| Formula | Symmetry | Case | Method | Theoretical band gap E<sub>g</sub> [eV] |
|---|---|---|---|---|
| IrRh<sub>3</sub> | - | (111) thin film, ≈11 Å thick, Ir → Sb substitution at the outermost Ir sites | DFT-HSE06 | 0.00 |
| orthorhombic NbAgIn | Cmcm | - | DFT-HSE06 | 0.00 |